A tellurium-vacancy complex in diamond cubic Si (charge -1, spin 1/2, about Cs symmetry, nucleus: Si with 4 Si at 2.36 to 2.39 Å, 4.05 Å from the atom with the most spin, mean of 2 alike) was studied in DFT-HSE06, where its Voronoi spin population of the atom equals 0.032 electrons, its local s-channel spin population (PAW-sphere projection) equals 0.003 electrons, its Np↑ − Np↓ in the atom's PAW sphere equals 0.011 electrons and its integrated d spin density inside the atomic PAW sphere equals 0.001 electrons.